compound  space group  system  method  result  expt.
Ba2PdO2Cl2  I4/mmm  -  r2SCAN+rVV10  modulus of rigidity 33 GPa; Young's modulus E 86 GPa  -
wurtzite InSb  -  -  r2SCAN+rVV10  mass per unit volume 5.67 g/cm³; energy relative to the most stable decomposition products 9 meV atom⁻¹; cohesion energy 2.91 eV atom⁻¹  InSb (F-43m): cohesive energy = 523 kJ/mol; InSb (cubic, F-43m): density = 5.78 g/cm³
B2 MnHg  -  -  DFT-PBE  maximum magnetic moment on an individual atom 3.87 μB; magnetisation μ_0M 0.00 T; absolute spin polarisation at the Fermi level 0.0 %; magnetic energy difference ΔE = E_other − E_FM (lowest-energy other order) -102 meV per magnetic atom  ordered moment = 3.7 μB (powder, for Mn, neutron diffraction)
Li3N  R3m, #160  -  DFT-r2SCAN  net spin moment 0.00 μB per atom  -
AcMn7O12  Im-3, #204  double counting: following, kelvin: 600  PBEsol+DMFT at 600 K  magnetic-ion share of the DMFT DOS at the gap edge where that share is smaller (0 if gapless or if a wide band sets the gap) 0.0 %; DMFT average long-lived local moment per Mn atom 3.9 μB  -
NaLaMn2O6  Imma, #74  -  DFT-PBE  net spin moment 0.00 μB per atom  -
BiCdO2Cl  P21/m, #11  -  DFT-HSE06  computed smallest direct band-gap energy E_g,dir 4.29 eV; mass per unit volume 6.60 g/cm³; energy relative to the most stable decomposition products -49 meV atom⁻¹  -
EuCo2Ga3  Cmcm, #63  -  DFT-PBE  net spin moment 0.00 μB per atom  -
RbSn  C2/c, #15  -  DFT-r2SCAN  computed band-gap energy 1.09 eV  -
orthorhombic Ti3Sn  -  nonmagnetic calculation  DFT-PBE  V/N 18.1 Å³/atom  -
CsLa2BiO6  F-43m  -  DFT-r2SCAN  mass per unit volume 6.94 g/cm³; energy relative to the most stable decomposition products 289 meV atom⁻¹; cohesion energy 5.01 eV atom⁻¹  -
RbAlTe2O8  P-1, #2  -  DFT-r2SCAN  mass per unit volume 4.64 g/cm³; cohesion energy 4.18 eV atom⁻¹  -